DFT results

Q: What does r²SCAN give for Zn-substituted AlSb (F-43m, Al-site dopant fraction 6.25%, dopant concentration 1.1×10²¹ cm⁻³) (ordered doping with neutral centers, lattice parameters constrained to undoped r2SCAN+rVV10 values, excluding spin-orbit coupling) (remark: the same calculation in HSE06 missed its lab check)?
A: The optical m* (undoped host, RBA, same hole density p) is 0.443 mₑ and the unscreened free-carrier plasma energy from rigid emptying of the undoped host's valence bands to the same hole concentration is 1.83 eV.

Q: What does LAK on r²SCAN geometries give for anatase TiO2 (I41/amd) with Cl on 0.781% of the O sites (4.6×10²⁰ cm⁻³) (periodic array of neutral dopants, at the undoped r2SCAN lattice, site symmetry m, no spin-orbit coupling) (remark: the same calculation in HSE06 missed its lab check; another form is close in energy, and other methods may prefer it)?
A: The m*_opt (undoped host, rigid bands, same electron concentration) is 0.801 mₑ and the bare plasma energy for the same number of electrons in the rigid bands of the undoped host is 0.887 eV.

Task: estimate the HSE06 on r²SCAN geometries result for S-substituted BP (F-43m, 1.56% S occupancy on the P site, 6.7×10²⁰ cm⁻³) (without spin-orbit coupling, periodic arrangement of neutral dopant atoms, undoped bulk r2SCAN cell dimensions) (remark: this method missed its lab check).
Answer: m*_opt (undoped host, rigid bands, same electron concentration) 0.371 mₑ and bare plasma energy for the same number of electrons in the rigid bands of the undoped host 1.58 eV

Q: What does r²SCAN give for InAlP2 (P-4m2) with Te on 1.56% of the P sites (3.4×10²⁰ cm⁻³) (ordered alloy, periodic array of neutral dopants, at the undoped r2SCAN lattice, no spin-orbit coupling) (remark: the same calculation in HSE06 missed its lab check)?
A: The m*_opt (undoped host, rigid bands, same electron concentration) is 0.428 mₑ and the bare plasma energy for the same number of electrons in the rigid bands of the undoped host is 1.05 eV.

Task: estimate the TASK on r²SCAN geometries result for c-BN:Se (F-43m) with Se_N on 6.25% of N sites, 5.3×10²¹ cm⁻³ (without spin-orbit coupling, periodic arrangement of neutral dopant atoms, undoped bulk r2SCAN cell dimensions) (remark: the same calculation in HSE06 missed its lab check).
Answer: m*_opt (undoped host, rigid bands, same electron concentration) 0.456 mₑ and bare plasma energy for the same number of electrons in the rigid bands of the undoped host 4.01 eV

Task: estimate the LAK on r²SCAN geometries result for Se-substituted AlAs (F-43m, As-site dopant fraction 6.25%, dopant concentration 1.4×10²¹ cm⁻³) (without spin-orbit coupling, periodic arrangement of neutral dopant atoms, undoped bulk r2SCAN cell dimensions) (remark: the same calculation in HSE06 missed its lab check).
Answer: m*_opt (undoped host, rigid bands, same electron concentration) 0.461 mₑ and bare plasma energy for the same number of electrons in the rigid bands of the undoped host 2.02 eV

Q: What does LAK on r²SCAN+rVV10 geometries give for bromine-doped 2H-WSe2 (P63/mmc) at a doping concentration of 2.0×10²¹ cm⁻³ (6.25% of Se sites) (neutral dopants periodically arranged in the layered bulk, cell fixed to the undoped r2SCAN+rVV10 one, spin-orbit interaction omitted) (remark: the same calculation in HSE06 missed its lab check; the sampled k-points may miss some valleys)?
A: The Drude effective mass of the pure host with as many conduction electrons on a homogeneous positive background is 0.628 mₑ and the unscreened Drude plasma energy with the dopants replaced by jellium at the same free-electron density is 2.10 eV.

Task: estimate the LAK on r²SCAN+rVV10 geometries result for antimony-doped 2H-WSe2 (P63/mmc) at a doping concentration of 2.0×10²¹ cm⁻³ (6.25% of Se sites) (neutral dopants periodically arranged in the layered bulk, cell fixed to the undoped r2SCAN+rVV10 one, spin-orbit interaction omitted) (remark: the same calculation in HSE06 missed its lab check; the sampled k-points may miss some valleys).
Answer: hole effective mass from the plasma frequency (undoped host in jellium, same p) 0.886 mₑ and unscreened Drude plasma frequency of the pure host with equivalent jellium-compensated hole doping 1.77 eV